Calculated properties

| compound | symmetry | system | method | result | experimental value |
|---|---|---|---|---|---|
| orthorhombic Ba6 Hf5 N1 O17 Ta1 | Pmmm | - | DFT-r2SCAN | net magnetization 0.00 Bohr magnetons per atom | - |
| hexagonal Ca4 Cd1 Si7 | P-6m2 | - | DFT-r2SCAN | net magnetization 0.00 Bohr magnetons per atom | - |
| Mg2CuGa4 | P4/mmm | (103) surface | DFT-r2SCAN | work function φ 4.02 eV | - |
| V3W6Mo2 | C2/m | - | DFT-r2SCAN | λ⟨ω²⟩ (r2SCAN) 127 meV²; logarithmic average phonon frequency ω_log in r2SCAN 22.3 meV | - |
| hexagonal Bi1 Ca4 O3 | P6_3/mmc | - | rev-vdW-DF2 | atomic volume 17.4 A^3/atom | - |
| BaSr4O5 | C2/m | - | DFT-r2SCAN | max. principal κL (300 K, BTE, r2SCAN) 5.00 W m-1 K-1 | - |
| Ag3TaTe4 | P-43m | (100) surface | r2SCAN+rVV10 | surface energy 0.40 J/m2 | - |
| hexagonal Al3 Li2 O6 Pt1 | P6_3/mmc | - | DFT-r2SCAN | optical transmission window width above the lowest-energy plasmon 0.00 eV; width of the hyperbolic energy window 1.17 eV; CIELAB chroma 8; CIELAB lightness 42; a* (CIE 1976 L*a*b*) 1; CIE b* -8 | - |
| InGaO3 | P63/mmc | temperature: 300 | Boltzmann equation in PET-MAD, on a structure that the potential relaxed and DFT didn't | relative weight of the Wigner coherence term in κ_lat at 300 K (BTE with an ML interatomic potential) 1.00 %; relative contribution of four-phonon processes to the scattering of heat-carrying modes at 300 K, from the Boltzmann transport equation with a machine-learned potential 4.0 %; Λ50 at 300 K (phonon BTE, MLIP) 89.9 nm; lattice thermal conductivity κa at 300 K (Boltzmann transport, ML potential) 24.80 W m-1 K-1; b-axis lattice thermal conductivity at 300 K (machine-learned interatomic potential, phonon BTE) 24.80 W m-1 K-1; c-axis lattice thermal conductivity at 300 K from the Boltzmann transport equation with a machine-learned potential 18.49 W m-1 K-1 | - |
| hexagonal Sc1 Ti3 | P6_3/mmc | - | DFT-r2SCAN | formation enthalpy 0.07 eV atom⁻¹ | - |
| orthorhombic Nb2 Si6 V1 | C222 | - | DFT-r2SCAN | bulk elastic modulus 183 GPa | - |
| Sm2MnN2 | I4/mmm | - | DFT-r2SCAN | formation enthalpy -1.38 eV atom⁻¹ | - |
| orthorhombic Cd1 Cs4 Pd1 Te4 | Ibam | - | r2SCAN+rVV10 | formation enthalpy -0.93 eV atom⁻¹ | - |
| orthorhombic Be1 Mg4 O25 Si10 | Ccc2 | - | DFT-r2SCAN | high-frequency dielectric constant ε∞ 2.26; lowest Γ-point optical vibrational wavenumber -5 cm^-1; maximum zone-center phonon frequency with LO-TO splitting 1276 cm^-1 | - |
| beta-MnS | F-43m | - | HSEsol | calculated minimum direct band gap 3.30 eV; crystal density 3.38 g/cm^3; decomposition energy (negative if stable) -111 meV/atom | density = 3.3 g/cm³ (β, cubic, 298 K) |
| Y4C3 | I-43d | temperature: 300 | Boltzmann equation in r2SCAN | average κL at 300 K (BTE, r2SCAN) 3.89 W m-1 K-1; minimum over directions of the lattice thermal conductivity κl at 300 K from r2SCAN Boltzmann transport 3.89 W m-1 K-1; ratio of κL in the most conductive direction to that in the least conductive at 300 K (Boltzmann transport, r²SCAN) 1.00; mean relative phonon linewidth at 300 K (BTE, r2SCAN) 2.19 %; fraction of the phonon thermal conductivity carried by interband tunneling at 300 K (r2SCAN BTE) 15.76 % | - |